Calculated properties

When Ca3CdO2S2 [Pmm2, no. 25] is calculated with DFT-PBEsol (remark: doubtful: the cell and its end members may not have kept one structure), the energy of mixing from Ca2OS and Cd2OS in the Pmmn structure is -22.86 meV/atom.
When a (110)-cut slab of WRh (approximately 8 Å thick, {100} in cubic notation, with iridium replacing the outermost rhodium) is calculated with DFT-PBEsol, the work function is 4.97 eV.
When V_As⁰ (next to 2 Ga and 2 In) in InGa3NAs3 [Pm, no. 6] (relative to the pure elements, supercell of 32 atoms) is calculated with DFT-PBEsol, the defect formation energy is 1.34 eV.
We ran vdW-DF-C09 on Sn2InSbTe5 [Cmc21, no. 36] (remark: doubtful) and found that its mean electron mass is 0.20 electron masses.
We ran DFT-PBEsol on Ni2CuIn2 [P-3m1] (remark: without LO-TO splitting) and found that its top optical phonon is 229 cm⁻¹.
We ran optPBE-vdW on a (100)-cut slab of IrZn8 (roughly 8 Å in thickness, corresponding to a {110} face of the cubic parent) and found that its work function is 4.08 eV.
We ran r2SCAN+rVV10 on a neutral O vacancy (2-fold site) in BaZnCr2O8 [R-3] (36-atom cell) and found that its net spin moment of the cell is 2 μB and its largest spin moment on one atom is 1.444 μB.
When Os5Ru4As6 [R3, no. 146] is calculated with DFT-HSE06 (remark: doubtful: it includes the strain energy of another functional's geometry), the energy of formation is 0.10 eV per atom.
When Zr_Ta (site 3 of 4) in TaW [P-1, no. 2] (1/16 substitution) is calculated with WC (remark: doubtful: it includes the strain energy of another functional's geometry), the substitution energy is 0.72 eV.
When PtIn2 [Fm-3m] is calculated with DFT-r2SCAN, the energy of formation is -0.61 eV per atom.
We ran PET-MAD-S 1.6+D3(BJ) (machine-learned potential) on CsAlSe2 [Ama2, no. 40] and found that its volume is 37.1 Å³ per atom.
We ran DFT-r2SCAN on Al_Ta in TaS2 [R-3m, no. 166] (1/8 substitution) and found that its density of states within about 0.4 eV of the Fermi level is 0.369 states/eV per atom.
When CrPt7 [Fm-3m, no. 225] is calculated with DFT-r2SCAN, the energy of formation is -0.17 eV per atom.
We ran DFT-PBEsol on MnNi2Ga3 [P4/mmm] and found that its volume is 12.1 Å³ per atom.
We ran DFT-r2SCAN on the PtGe2 (110) surface [Pnnm, no. 58] (d_slab = 8.5 Å) and found that its surface energy is 1.09 J/m².
When Ir_Rh⁰ (next to 2 Ir and 10 Rh) in IrRh3 [Pmmm, no. 47] (32-site supercell, μ_Ir at the Ir-rich limit) is calculated with DFT-PBEsol, the defect formation energy is -0.03 eV.
When the W5Ir4Ni (101) surface [P4/mmm, no. 123] (d_slab = 10.8 Å) is calculated with DFT-HSE06, the calculated band gap is 0.00 eV.
When the (001) surface of NpSi [Cmcm] (10.2 Å film) is calculated with DFT-r2SCAN, the surface energy is 1.44 J/m².
We ran DFT (LDA) on the Pd6CuAl2 (001) surface [Fmmm, no. 69] (d_slab = 6.1 Å) and found that its work function is 5.14 eV.
When Cu2Sn2As2PSb [P1] is calculated with DFT-HSE06, the calculated band gap is 0.00 eV.
We ran TASK on Se substituting for O (next to 4 In) in In3AlO6 [P-6m2] (1 in 18) and found that its calculated widest gap near the Fermi level is 1.628 eV and its calculated gap between filled and empty levels is 1.628 eV.
We ran DFT-PBEsol on MgCdHgZnS4 [I-4] and found that its mean electron mass is 0.15 electron masses.
When Au2Ag2GaSn7 [P1] (middle pair) is calculated with rev-vdW-DF2 (remark: doubtful: it includes the strain energy of another functional's geometry), the interaction energy of the pair (negative for attraction) is -0.031 eV.
We ran DFT (LDA) on BeZnS2 [Pmn21, no. 31] (remark: doubtful) and found that its hole mass (harmonic mean over directions) is 0.727 m_e.
We ran DFT-PBEsol on a neutral H interstitial in HfPd2Ag [P4/mmm] (32-atom cell) and found that its density of states within about 0.4 eV of the Fermi level is 0.352 states/eV per atom.
We ran DFT-PBEsol on Ni4TiSi3 [Cmm2, no. 35] and found that its energy of formation is -0.50 eV per atom.
When C_N⁰ (site 1 of 2) in Hf5ZrC4N2 [P3m1, no. 156] (relative to the pure elements, supercell of 48 atoms) is calculated with r2SCAN+SOC (remark: doubtful: it includes the strain energy of another functional's geometry), the defect formation energy is 1.64 eV.
We ran DFT-HSE06 on the MgLaZn (10-10) surface [P-62m, no. 189] (d_slab = 6.4 Å) and found that its work function is 2.71 eV.
When the (11-20) surface of TiSe [P-6m2] (6.7 Å film) is calculated with r2SCAN+SOC, the ionization potential is 3.89 eV.
When a neutral Cu-on-Co antisite (site 2 of 2) in Co2NiCu5 [Pmm2] (32-atom cell, from the pure elements) is calculated with PET-OMat-S (machine-learned potential), the defect formation energy is -0.03 eV.
We ran DFT-HSE06 on the NbCoP (100) surface [Pnma, no. 62] (d_slab = 9.1 Å) (remark: doubtful: it includes the strain energy of another functional's geometry) and found that its surface energy is 2.93 J/m².
When the ScZnIn (10-10) surface [P-62m, no. 189] (d_slab = 13.1 Å) is calculated with DFT-HSE06, the calculated band gap is 0.00 eV.